Computed values

Crystal	Space group	Case	Method	Remark	Result
heavily Bi-doped ZnO (P6₃mc) at a doping level of 5.9×10²⁰ cm⁻³ (1.39% of Zn replaced)	-	periodically doped with neutral impurities, r2SCAN cell parameters from before doping, excluding SOC	LAK on r2SCAN geometries	not checked against measurements	Fermi level above the conduction band edge (undoped host with as many electrons in jellium) 0.836 eV
bare monoclinic HfO2(001)	-	Cl atom (bonded to 2 Hf of the surface) of reacted AlCl3 (split into AlCl2 (on Hf and O) and Cl (on Hf)), coverage 0.95 per nm²	r2SCAN+rVV10	the surface is metastable, as it has a lower form; other products may be lower	shortest bond length Cl-Hf (to the surface) 2.53 Å; longest bond length Cl-Hf (to the surface) 2.70 Å; height above the adsorbate-free surface's top heavy atom 0.6 Å
α-cristobalite SiO2(101) with 4.9 single silanols per nm²	-	loss peak (mostly the O-H stretch of OH bonded to Al; the higher in wavenumber of 2 such) in the infrared difference spectrum (after less before, reacting groups only, field normal to the surface, 20 cm-1 line width) of the step Al-O-H* + HfCl4 → Al-O-HfCl3* + HCl (earlier: AlMe3 monomer binds at O-H and loses Me as CH4, then H2O replaces the grafted group's Me with OH, releasing CH4 (twice)), 1.6 nm² cell	r2SCAN+rVV10	such values missed their lab check in r2SCAN+rVV10; the product may have lower forms	harmonic wavenumber 3899 cm-1
ordered Hf0.5Zr0.5O2	Pc	C atom occupying an O lattice site neighboring an Y atom occupying a Hf lattice site, polar orthorhombic phase, Hf and Zr in alternate (001) planes, charge 0, spin 1/2, on the O site with 2 Hf and 2 Zr at a mean 2.19 Å, about C1 symmetry, nucleus: Zr with 7 O at 1.99 to 2.28 Å, 4.54 Å from the atom with the most spin	hybrid DFT (HSE06)	this charge is never the stable one; the isotropic part is numerically unsure by about 3 MHz; the isotropic part lacks core polarization	isotropic ⁹¹Zr hyperfine coupling a -5.76 MHz
beta-Si3N4	-	Al atom occupying a Si lattice site neighboring H in an interstitial position, μ_tot(q = 0) = 0 μB, μ_tot(q = -1) = 1 μB, q = 0 in a metastable atomic configuration	DFT (r2SCAN)	a lower electronic state was found; one charge is never the lowest (negative U); one vibration describes it poorly; from an extrapolated curve; such barriers missed their lab check, and real ones can be far lower	classical capture barrier from the configuration-coordinate curves (electron capture at charge 0) 0.36 eV; Marcus capture barrier (electron capture at charge 0) 0.32 eV; Marcus capture barrier (hole capture at charge -1) 0.02 eV
the reaction O3* → O2* + O* on Ru(10-15) precovered with 8.9 O per nm²	-	1.35 nm² cell	RPBE//rev-vdW-DF2	an adsorbed state may be short-lived; it may split as it lands; the layer rearranges into a higher form than its reference, and a lower one may exist; the search may have missed a lower arrangement of the layer; the barrier may be far too high, as the top wasn't joined to the reactant; no saddle, as the path falls straight to the products	energy of the proposed path's top above the adsorbed reactant 0.44 eV
amorphous indium gallium oxide with an atomic In:Ga ratio of 3:1	-	O atom (bonded to 3 In; 3.06 Å from the defect) at interstitial H (charge -1; as a hydroxyl; nearest metals Ga at 2.3 Å, In at 2.6 Å, In at 2.8 Å, Ga at 3.0 Å and In at 3.3 Å)	DFT (r2SCAN)	not checked against measurements; a learned potential made the glass; the structure isn't a minimum in HSE06; it may ionize in a larger cell; metals trap two of the electrons, and in HSE06 such forms are almost never as stable as charge +1; includes a lasting rearrangement of the glass; without the cell's charged background, about 0.2 eV higher per unit of positive charge; with the core hole its sign may differ	initial-state O 1s binding-energy shift (relative to its element's mean in the defect-free film) -0.19 eV; initial-state O 1s binding-energy shift (relative to the same atom without the defect) 0.10 eV
bulk GaF3	R-3c	etch reaction GaF3(s) + CH3CN(g) → GaF3(CH3CN)(g)	RPBE//r2SCAN+rVV10	only r2SCAN+rVV10 has a lab check's verdict	overall reaction energy per atom removed 0.27 eV
amorphous In-Ga-Zn oxide (In:Ga:Zn = 1:1:4)	-	O atom (bonded to 1 Ga and 2 Zn; 3.66 Å from the defect) at interstitial H (charge -1; as a hydroxyl; nearest metals Zn at 2.5 Å, Zn at 2.5 Å, In at 2.7 Å, Zn at 2.7 Å and Zn at 2.8 Å)	DFT (r2SCAN)	such values missed their lab check; a learned potential made the glass; metals trap two of the electrons, and in HSE06 such forms are almost never as stable as charge +1; includes a lasting rearrangement of the glass	quadrupole coupling C_Q of ¹⁷O 3.88 MHz; field-gradient asymmetry η 0.78
first transition state in the aqueous cleavage of the Ti-O bond of Ti(OSiH3)2(OH)-OSiH3 (a cluster model of a silicate of Ti) by H3PO4	-	3 further explicit waters, etchant at 1 mol/L, a path on which the metal first binds the new group; at this point: Ti-O forms	ωB97M-V/SMD//B3LYP-D4	-	Ti-O Wiberg bond order (bond to the leaving group) 0.78; intrinsic atomic orbital charge on the central Ti 1.51 e; intrinsic atomic orbital charge on the leaving O -0.91 e; Ti-O Wiberg bond order (forming bond) 0.05
the reaction TaI5* → TaI4* + I* on Si-terminated TaSi2(10-12) precovered with 13.8 H per nm²	-	1.53 nm² cell	harmonic transition-state theory on RPBE//rev-vdW-DF2	the surface itself rearranges; the layer rearranges into a higher form than its reference, and a lower one may exist; may be too fast, as any rise to the separated fragments isn't counted; the reactant is unbound in this method, so this means little	log10 of the forward rate constant in s⁻¹ (200 °C) -2.0; log10 of the forward rate constant in s⁻¹ (300 °C) 0.4; log10 of the forward rate constant in s⁻¹ (400 °C) 2.1
3C-SiC	F-43m	Co atom occupying a Si lattice site, μ_tot(q = 0) = 3 μB, μ_tot(q = -1) = 4 μB, q = 0 in a metastable atomic configuration	DFT (r2SCAN)	a lower electronic state was found; the spin is unsure	mass-weighted displacement ΔQ between the charge states (0/-1) 0.97 amu^½ Å; largest displacement of an atom between the charge states (0/-1) 0.07 Å
distorted form of the adsorbate-free c-TaN(100) surface	-	surface Ta atom (bonded to 5 N, and to Pt of the adsorbate; 0.5 Å below the adsorbate-free surface's top heavy atom) beside intact adsorbed Pt(MeCp)Me3, adsorbed at an areal density of 0.65/nm²	r2SCAN ΔSCF on r2SCAN+rVV10 geometries	its lab check passed, but had no case like this; the thin slab distorts; the surface is metastable, as it has a lower form; partly dissociated, with a bond stretched by over 18%; the slab is probably too thin, so it may be 0.4 eV off; its calibration, in a metal, may not carry over	core-level Ta 4f7/2 binding energy (from the Fermi level, calibrated to one measured line) 24.10 eV
MgO	-	Mg vacancy, N↑ − N↓ equivalent to 3 μB at q = +1 and 2 μB at q = 0	DD-r2SCAN	-	mass-weighted displacement ΔQ between the charge states (+1/0) 1.61 amu^½ Å; largest displacement of an atom between the charge states (+1/0) 0.15 Å
Sn at an Zr site in a-ZrB2	-	average over sites	RPBE on r2SCAN geometries	not checked against measurements; a learned potential made the glass	substitution energy (against bulk Sn and bulk Zr) 3.45 eV
gaseous NbCl4(OiPr)	-	name: tetrachloro(isopropoxo)niobium	binary-encounter-Bethe (BEB) theory on G0W0 levels//ωB97X-D3(BJ)	not checked against measurements	peak total electron-impact ionization cross section 28.2 Å²; electron energy at the peak of the ionization cross section 72 eV
bare WC(0001), ending in W	-	ordered monolayer of the carboxylic acid C5H10O2 (R-COOH → RCOO* + ½ H2, R = butyl), 3.9 molecules per nm², 2 per cell	rev-vdW-DF2	not checked against measurements; a carboxylate has bent over, and binds through its carbon too	reaction energy per molecule (from the uncoated surface and the gas, negative if favourable) -2.29 eV; reaction energy per area (from the uncoated surface and the gas, negative if favourable) -8.9 eV/nm²
penetration of atomic nitrogen into the aluminum-terminated (100) surface of NiAl	-	most weakly bound N adatom at a coverage of 10.6 atoms/nm² (7 per cell), the rest remaining adsorbed, from its most stable surface site to its most stable subsurface site within 2.15 Å of the surface	RPBE on rescaled rev-vdW-DF2 geometries	not checked against measurements	overall barrier (without zero-point energy) 5.80 eV
Cl-doped Σ9 (221)[1-10] symmetric tilt grain boundary in bcc W	-	substitutional at W site, 1.11 solute atoms/nm²	DFT (r2SCAN)	-	shortest Cl-W distance 2.40 Å; Bader charge of the Cl solute -0.82 e; expansion normal to the boundary, relative to the clean one 0.00 Å
hydrogen interstitial near the interface between orthorhombic Hf0.5Zr0.5O2(100) and amorphous Al2O3	-	6.5 Å into the orthorhombic Hf0.5Zr0.5O2 from interface 1, bonded to 1 O at charge +1, bonded to 1 Hf + 1 Zr at charge -1, Fermi level at the VBM of orthorhombic Hf0.5Zr0.5O2, against H2 molecules	HISS	one site in one model; its depth differs with its charge; not checked against measurements	formation energy (charge +1) -3.43 eV; formation energy (charge -1) 5.92 eV
AlH2I on the (101) face of Al/Cu-terminated θ-CuAl2	-	-	detailed balance with unit sticking on rev-vdW-DF2	this method missed its lab check on binding energies	log10 of the desorption rate constant in s⁻¹ (200 °C) 0.8; log10 of the desorption rate constant in s⁻¹ (300 °C) 3.6; log10 of the desorption rate constant in s⁻¹ (400 °C) 5.6
reaction of WO(OH)2F2 with H2O to form WO(OH)3F and HF in the gas phase	-	-	ωB97X-D3(BJ)	-	W-F distance (reacting bond in the first reactant) 1.88 Å; W-F Mayer bond order (reacting bond in the first reactant) 0.94; Hirshfeld charge on the W in the first reactant 0.94 e; H-O distance (reacting bond in the second reactant) 0.96 Å; H-O Mayer bond order (reacting bond in the second reactant) 1.00
amorphous Al2O3/amorphous In3GaZn2O8 heterostructure	-	Al atom (bonded to 3 O at 1.74 to 1.80 Å and 1 N at 1.80 Å; bonded to the added N; 0.4 Å into the amorphous Al2O3 from the interface) at an O vacancy with added N (charge -1; 0.1 Å into the amorphous In3GaZn2O8 from the interface) in a stack	HSE06 ΔSCF	atoms' shifts narrowly missed their lab check; one small model of the interface; the frozen core made Al's shifts 12% off in test molecules	core-level Al 2p binding-energy shift (relative to the mean line inside the amorphous Al2O3 without the defect) -0.99 eV
a C dangling bond (backed by three C, a C on a Si site of the top layer) with added S near the interface of SiO2 on the polar faces of 4H-SiC (model 4)	-	1.1 Å into the 4H-SiC from interface 1, the Si face, (0001), of 4H-SiC against SiO2	hybrid DFT (HSE06)	one site in one model; its depth differs with its charge	net spin moment (charge state 0) 1 μB; length of the S atom's shortest bond, to C (charge state 0) 1.781 Å; intrinsic atomic orbital (IAO) charge of the S atom (charge state 0) 0.10 e; largest Hirshfeld spin of one atom, on S (charge state 0) 0.76 μB
ligand-dissociation step Rh(cyclo[CCHCHCHCH])* ⟶ Rh* + cyclo[CCHCHCHCH]* at the Rh(100) surface	-	-	r2SCAN+rVV10//rev-vdW-DF2	the same calculation in rev-vdW-DF2 missed its lab check; an adsorbate's ring lies on the surface, and has nearly left its metal; the saddle has no imaginary mode on a rigid slab	activation barrier from the adsorbed reactant 0.66 eV
Si(100)-(2×1), with one NH2 and one H on each dimer, and every NH2 on the same side of the row	-	band of the bend of SiH bonded to three Si (2 modes per cell) at the reacting site before the step N-H* + Hf(NEtMe)4 → N-Hf(NEtMe)3* + HNEtMe, 1.2 nm² cell	rev-vdW-DF2	not checked against measurements	infrared intensity (per cell, field normal to the surface) 0.1 km/mol
P on In's site near the interface of pseudomorphic In0.5Ga0.5As on InP(001)	-	1.0 Å into the InP from interface 1, at a site bonded to 2 As + 2 P, Fermi level at the VBM of In0.5Ga0.5As, against black P and tetragonal In	hybrid DFT (HSE06)	one site in one model; a hybrid's energy for a metal is a doubtful reference; not checked against measurements	formation energy (charge +2) 1.70 eV; formation energy (charge +1) 2.12 eV; formation energy (charge 0) 2.70 eV; formation energy (charge -1) 3.90 eV
Mo(CO)6* + O* → Mo(CO)5* + CO2* on Mo(321) predosed to 10.8 O per nm²	-	periodic surface cell of 1.67 square nanometres	rev-vdW-DF2	the barrier may be too high, as the path starts above the reactants' lowest state	Mo-C distance in the transition state (breaking bond) 2.74 Å; C-O distance in the transition state (forming bond) 1.22 Å; magnitude of the transition state's imaginary frequency (rigid slab) 160 cm-1; net Bader charge on the adsorbate in the transition state -1.46 e; zero-point correction to the forward barrier -0.02 eV
Si0.5Ge0.5(100)-(2×1), with one H on each dimer atom	-	etch step (*Si)SiH3 → *SiH + SiH2(g) (SiH2 leaving; once the site has reacted with 2 H2), at the Si that starts bonded to H at 1.48, H at 1.48, H at 1.49 and Si at 2.35 Å, whose 1.48 Å bond breaks, whose 2.35 Å bond breaks, 1.22 nm² cell	HSE06-D3(BJ)//r2SCAN+rVV10 with a CCSD(T) cluster correction	r2SCAN+rVV10 missed its lab check on desorption; may include the relief of strain in an etched pit; one random arrangement of the alloy	reaction energy (to the separated products) 2.60 eV
Nb3B4	Immm	single-crystalline, (100) top surface, I ∥ [010], specularity parameter p = 0 at all surfaces	r2SCAN + a Boltzmann size-effect model	not checked against measurements; its bulk resistivity comes from a calculation that missed its lab check	thin-film resistivity at 295 K (5 nm thick) 25.2 μΩ cm; thin-film resistivity at 295 K (10 nm thick) 17.8 μΩ cm; thin-film resistivity at 295 K (20 nm thick) 13.8 μΩ cm
bromine-passivated silicon (001) surface with 2×1 periodicity	-	neutral Sb atom on Si's site, 2.36 nm² simulation cell	HSE06-D3(BJ)//r2SCAN+rVV10	r2SCAN+rVV10 missed its lab check; its electronic state is in doubt	segregation energy from the ninth atomic layer to the top atomic layer (negative if favourable) 0.04 eV; segregation energy from the ninth atomic layer to the second atomic layer (negative if favourable) -0.04 eV; segregation energy from the ninth atomic layer to the third atomic layer (between the dimer rows) (negative if favourable) -0.02 eV; segregation energy from the ninth atomic layer to the third atomic layer (under a dimer row) (negative if favourable) 0.07 eV; segregation energy from the ninth atomic layer to the fourth atomic layer (between the dimer rows) (negative if favourable) -0.08 eV; segregation energy from the ninth atomic layer to the fourth atomic layer (under a dimer row) (negative if favourable) 0.10 eV
Cu	Fm-3m	solute element Pd at the (111)-oriented free surface, close-packed A step (square microfacet), unreconstructed vicinal (557) surface, terrace width 12.4 Å, one Pd per 7.6 Å of step length	RPBE on rescaled PBEsol geometries	the same calculation in r2SCAN+rVV10 missed its lab check; the binding is too near zero to tell its sign	binding energy to the step (from its best terrace site to its best step site, positive if it gathers at steps) 0.03 eV; change in the step energy per length (on moving the Pd from the terrace to the step) -3 meV/Å; log10 of the ratio of its best step site's occupancy to its best terrace site's (dilute Boltzmann estimate at 25 °C) 0.5; log10 of the ratio of its best step site's occupancy to its best terrace site's (dilute Boltzmann estimate at 200 °C) 0.3; log10 of the ratio of its best step site's occupancy to its best terrace site's (dilute Boltzmann estimate at 400 °C) 0.2